[r2SCAN-D4//ωB97X-D3(BJ)] gas-phase ion-pair formation e⁻ + TaMeCl3 → TaMeCl2⁺ + Cl⁻ + e⁻ (remark: not checked against measurements): thermochemical threshold Eth(0 K) = 8.16 eV
[r2SCAN-D4//ωB97X-D3(BJ)] gas-phase dissociative ionization e⁻ + AlH3(SMe2) → AlH3 + Me2S⁺ + 2 e⁻ (remark: not checked against measurements): thermochemical threshold Eth(0 K) = 9.36 eV
[CCSD(T)//ωB97X-D3(BJ)] gas-phase dissociative electron attachment e⁻ + Si(NMe2)(OH) → Si(NMe2) + OH⁻ (remark: not checked against measurements): thermochemical threshold Eth(0 K) = 3.36 eV
[CCSD(T)//ωB97X-D3(BJ)] the gas-phase dissociative electron attachment e⁻ + InMePh → InMe⁻ + Ph (remark: not checked against measurements): thermochemical threshold Eth(0 K) = 1.39 eV
[CCSD(T)//ωB97X-D3(BJ)] the gas-phase dissociative ionization e⁻ + Si(CF3)Cl3 → Si(CF3)Cl2 + Cl⁺ + 2 e⁻ (remark: not checked against measurements): thermochemical threshold Eth(0 K) = 17.65 eV
[B2GP-PLYP-D3(BJ)//ωB97X-D3(BJ)] H⁻ formation from gaseous InH2 by electron-induced ion-pair dissociation, leaving InH⁺ (remark: not checked against measurements): thermochemical threshold Eth(0 K) = 8.74 eV
[PBE0-D3(BJ)//ωB97X-D3(BJ)] gas-phase dissociative ionization e⁻ + MoCpH(CO) → MoCpH⁺ + CO + 2 e⁻ (remark: not checked against measurements): thermochemical threshold Eth(0 K) = 8.20 eV
[r2SCAN-D4//ωB97X-D3(BJ)] ion-pair production in the gas phase (e + NbF5(C2H4) → C2H4⁺ + NbF5⁻ + e) (remark: not checked against measurements): thermochemical threshold Eth(0 K) = 8.99 eV
[ωB97M-V//ωB97X-D3(BJ)] gas-phase dissociative ionization e⁻ + Si(OH)3(OMe) → Si(OH)3⁺ + OCH3 + 2 e⁻ (remark: not checked against measurements): thermochemical threshold Eth(0 K) = 11.92 eV
[PBE0-D3(BJ)//ωB97X-D3(BJ)] the gas-phase dissociative ionization e⁻ + SnH3(iPr) → SnH2(iPr)⁺ + H + 2 e⁻ (remark: not checked against measurements): thermochemical threshold Eth(0 K) = 9.99 eV
[r2SCAN-D4//ωB97X-D3(BJ)] the gas-phase dissociative ionization e⁻ + WO2(NH2) → WO2 + NH2⁺ + 2 e⁻ (remark: not checked against measurements): thermochemical threshold Eth(0 K) = 15.70 eV
[ωB97M-V//ωB97X-D3(BJ)] dissociative attachment of a free electron to NiOCl (gas phase, products NiCl⁻ and O) (remark: not checked against measurements; unsure, as CCSD(T) disagrees; a ground state's spin is unsure): thermochemical threshold Eth(0 K) = 1.89 eV
[PBE0-D3(BJ)//ωB97X-D3(BJ)] gas-phase dissociative electron attachment e⁻ + Ta(iPr)F4 → Ta(iPr)F3 + F⁻ (remark: not checked against measurements): thermochemical threshold Eth(0 K) = 2.71 eV
[CCSD(T)//ωB97X-D3(BJ)] reaction RhCl2(OH)(g) + e⁻ → RhCl2⁺(g) + OH(g) + 2e⁻ (remark: not checked against measurements; some of this molecule's thresholds have a large triples correction; a ground state's spin is unsure): thermochemical threshold Eth(0 K) = 12.43 eV
[r2SCAN-D4//ωB97X-D3(BJ)] gas-phase dissociative ionization e⁻ + Zn(NHMe)2 → Zn(NHMe)⁺ + NHMe + 2 e⁻ (remark: not checked against measurements; a ground state's spin is unsure): thermochemical threshold Eth(0 K) = 10.69 eV
[r2SCAN-D4//ωB97X-D3(BJ)] the gas-phase dissociative ionization e⁻ + Ni(CO)3(OH2) → Ni(CO)2(OH2) + CO⁺ + 2 e⁻ (remark: not checked against measurements): thermochemical threshold Eth(0 K) = 15.21 eV
[CCSD(T)//ωB97X-D3(BJ)] dissociation of an isolated RuF(OH) molecule into Ru(OH) and F⁻ upon capture of a free electron (remark: not checked against measurements): thermochemical threshold Eth(0 K) = 1.92 eV
[PBE0-D3(BJ)//ωB97X-D3(BJ)] gas-phase ion-pair formation e⁻ + Ta(NEt)Cl3 → TaCl3⁻ + NEt⁺ (rearranged) + e⁻ (remark: not checked against measurements; a ground state's spin is unsure): thermochemical threshold Eth(0 K) = 11.54 eV
[r2SCAN-D4//ωB97X-D3(BJ)] the gas-phase dissociative ionization e⁻ + Si(iBu)F2 → Si(iBu)F + F⁺ + 2 e⁻ (remark: not checked against measurements): thermochemical threshold Eth(0 K) = 22.99 eV
[B2GP-PLYP-D3(BJ)//ωB97X-D3(BJ)] Br⁻ formation from gaseous SiHBrI by electron-induced ion-pair dissociation, leaving SiHI⁺ (remark: not checked against measurements): thermochemical threshold Eth(0 K) = 8.08 eV
[r2SCAN-D4//ωB97X-D3(BJ)] gas-phase dissociative electron attachment e⁻ + WOF4(OMe2) → WOF3(OMe2) + F⁻ (remark: not checked against measurements): thermochemical threshold Eth(0 K) = 2.16 eV
[CCSD(T)//ωB97X-D3(BJ)] dissociation of an isolated WCl3(OH) molecule into WCl2(OH) and Cl⁻ upon capture of a free electron (remark: not checked against measurements): thermochemical threshold Eth(0 K) = 0.15 eV
[r2SCAN-D4//ωB97X-D3(BJ)] gas-phase electron–CuBr2 collision process yielding the CuBr⁺ fragment ion, a neutral Br atom and 2 free electrons (remark: not checked against measurements; the double hybrid and the other functionals disagree): thermochemical threshold Eth(0 K) = 12.19 eV
[B2GP-PLYP-D3(BJ)//ωB97X-D3(BJ)] gas-phase dissociative electron attachment e⁻ + TaF5(NHMe2) → TaF4(NHMe2)⁻ (as loosely held pieces) + F (remark: not checked against measurements): thermochemical threshold Eth(0 K) = 5.41 eV
[PBE0-D3(BJ)//ωB97X-D3(BJ)] dissociative attachment (e + SiBr → Si⁻ + Br, gas phase) (remark: not checked against measurements): thermochemical threshold Eth(0 K) = 2.36 eV
[CCSD(T)//ωB97X-D3(BJ)] the gas-phase dissociative ionization e⁻ + Si(iPr)F2 → SiF2 + iPr⁺ + 2 e⁻ (remark: not checked against measurements): thermochemical threshold Eth(0 K) = 8.88 eV
[PBE0-D3(BJ)//ωB97X-D3(BJ)] the gas-phase dissociative ionization e⁻ + AsFCl → AsF + Cl⁺ + 2 e⁻ (remark: not checked against measurements): thermochemical threshold Eth(0 K) = 16.32 eV
[ωB97M-V//ωB97X-D3(BJ)] gas-phase dissociative ionization e⁻ + GeMe3(SiMe3) → GeMe2(SiMe3) + CH3⁺ + 2 e⁻ (remark: not checked against measurements): thermochemical threshold Eth(0 K) = 13.01 eV
[B2GP-PLYP-D3(BJ)//ωB97X-D3(BJ)] dissociative attachment of a free electron to CrO2Cl(NH2) (gas phase, products CrO2(NH2)⁻ and Cl) (remark: not checked against measurements; the double hybrid and the other functionals disagree): thermochemical threshold Eth(0 K) = 2.63 eV
[B2GP-PLYP-D3(BJ)//ωB97X-D3(BJ)] gas-phase dissociative electron attachment e⁻ + Se(tBu)Cl → SeCl + tBu⁻ (remark: not checked against measurements): thermochemical threshold Eth(0 K) = 2.67 eV
[PBE0-D3(BJ)//ωB97X-D3(BJ)] gas-phase electron–CoFCl2 collision process yielding the CoCl2⁺ fragment ion, a neutral F atom and 2 free electrons (remark: not checked against measurements): thermochemical threshold Eth(0 K) = 13.24 eV
[B2GP-PLYP-D3(BJ)//ωB97X-D3(BJ)] gas-phase dissociative ionization e⁻ + GaMe2(AsH3) → GaMe(AsH3)⁺ + CH3 + 2 e⁻ (remark: not checked against measurements): thermochemical threshold Eth(0 K) = 8.46 eV